First-principles data

ReWSe4 (space group P-3m1) was studied in rev-vdW-DF2, where its formation energy per atom equals -0.31 eV atom⁻¹.

Within r2SCAN, La6BiSbSe6 (space group Cm) is found to have a formation energy per atom of -1.99 eV atom⁻¹.

TeSe3O8 (space group C2) was studied in MACE-MPA-0 (machine-learned potential), where its formation energy per atom equals -0.93 eV atom⁻¹.

Cs4InCuAs2 (space group C2/m) was studied in WC (remark: doubtful: it includes the strain energy of another functional's geometry), where its formation energy per atom equals -0.30 eV atom⁻¹.

SnC (space group P-4m2) was studied in HSE06 (remark: doubtful: it includes the strain energy of another functional's geometry), where its formation energy per atom equals 1.31 eV atom⁻¹.

Cr4Ga (space group I4/m) was studied in PBEsol, where its formation energy per atom equals -0.02 eV atom⁻¹.

Within r2SCAN+rVV10, Hf2TiSnTe6S2 (space group P2/m) is found to have a formation energy per atom of -0.89 eV atom⁻¹.

Within r2SCAN, Ga6AlN3Sb4 (space group Imm2) is found to have a formation energy per atom of 0.06 eV atom⁻¹.

CdSn2Se2Te (space group Fmmm) was studied in r2SCAN (remark: doubtful: it includes the strain energy of another functional's geometry), where its formation energy per atom equals -0.40 eV atom⁻¹.

Ba2LaAu (space group Pmmn) was studied in PBEsol, where its formation energy per atom equals -0.23 eV atom⁻¹.

Within r2SCAN, ordered PbSe0.625S0.125Te0.25 (space group F222) is found to have a formation energy per atom of -0.62 eV atom⁻¹.

Within HSE06, Lu2Mn2O3Se2 (space group I4/mmm) (remark: not the ground state; doubtful: it includes the strain energy of another functional's geometry) is found to have a formation energy per atom of -2.23 eV atom⁻¹.

When SrB6 (Pm-3m) is measured, the formation enthalpy is -50.4 kcal/mol (298 K). Within MS0, SrB6 (space group Pm-3m) is found to have a formation energy per atom of -0.48 eV atom⁻¹.

Ta4AlW5 (space group P4/mmm) was studied in HSE06, where its formation energy per atom equals -0.03 eV atom⁻¹.

Within GAM, C6H4ClNO (space group P21) (remark: doubtful: it includes the strain energy of another functional's geometry) is found to have a formation energy per atom of -0.06 eV atom⁻¹.

As measured, CaO6I2 (monoclinic, P21/c) has a formation enthalpy of -1008 kJ/mol, or -1.161 eV/atom. Within MACE-MPA-0 (machine-learned potential), CaO6I2 (space group C2/c) is found to have a formation energy per atom of -1.26 eV atom⁻¹.